DFT results

optB88-vdW//rev-vdW-DF2 gives c-C(CH₂O)CHCHCHCH/Rh(100) (remark: the same calculation in rev-vdW-DF2 missed its lab check) a formation energy relative to H₂O(g), CH₄(g) and H₂(g) of 4.37 eV.

HSE predicts that the C interstitial near the SiO₂/4H-SiC(11-20) interface (1.3 Å into the amorphous SiO2 from interface 2, bonded to 1 C + 1 H + 1 O + 1 Si at charge +2, bonded to 1 O + 2 Si at charge -2, Fermi level at the VBM of 4H-SiC, against graphite) (remark: one site in one model; includes a wider rearrangement of the stack; not checked against measurements) has a defect formation energy in charge state -1 of 7.45 eV and a defect formation energy in charge state -2 of 11.27 eV.

rev-vdW-DF2 predicts that CCCHCHCHCO adsorbed on Ir(100) (remark: this method missed its lab check) has a formation energy relative to CH₄(g), H₂O(g) and H₂(g) of 5.50 eV.

r²SCAN gives an oxygen vacancy near the a-SiO₂/β-Ga₂O₃(-201) interface (3.0 Å into the amorphous SiO2 from interface 1, at a site bonded to 2 Si, Fermi level at the VBM of β-Ga2O3, against O2 molecules) (remark: one site in one model; not checked against measurements) a defect formation energy in charge state +1 of 4.74 eV and a defect formation energy in charge state 0 of 5.54 eV.

rev-vdW-DF2 gives atomic H adsorbed on Ru(10-15) precovered with 2.4 ethylbenzene per nm² (1.69 nm² cell, PhEt: ethylbenzene) (remark: this method missed its lab check on clean surfaces) a formation energy referenced to gas-phase H₂ of -0.67 eV.

optB88-vdW//rev-vdW-DF2 gives Al(C₂H₅) adsorbate on Al/Cu-terminated η2-CuAl(001) slab (axes b < c < a) (remark: the same calculation in rev-vdW-DF2 missed its lab check) a formation energy, ΔE_form, using solid Al, CH₄ gas and H₂ gas as references of 0.80 eV.

HISS predicts that interstitial hydrogen near the interface of amorphous Al₂O₃ on (-201) β-Ga₂O₃ (4.2 Å into the amorphous Al2O3 from interface 2, bonded to 1 O at charge +1, bonded to 2 Al at charge -1, Fermi level at the VBM of β-Ga2O3, against H2 molecules) (remark: one site in one model; not checked against measurements) has a defect formation energy in charge state +1 of -4.74 eV and a defect formation energy in charge state 0 of 2.48 eV.

optB88-vdW//rev-vdW-DF2 gives Al(C2H5)Cp adsorbed on Al/Ru-terminated RuAl(110) (remark: the same calculation in rev-vdW-DF2 missed its lab check; an adsorbate's ring lies on the surface, and has nearly left its metal; some starts fell apart, so it may be short-lived) a formation energy, ΔE_form, using solid Al, CH₄ gas and H₂ gas as references of 4.35 eV.

RPBE//rev-vdW-DF2 gives SiH2 adsorbed on Ni-terminated δ-Ni2Si(100) (axes b < a < c) precovered with 2.9 PF3 per nm² (1.05 nm² cell) (remark: the same calculation in rev-vdW-DF2 missed its lab check on clean surfaces; the layer rearranges into a higher form than its reference, and a lower one may exist) a formation energy (reference species: SiH₄(g), H₂(g)) of -0.47 eV and a ΔE_ads relative to the clean surface (positive = weaker adsorption) of 0.29 eV.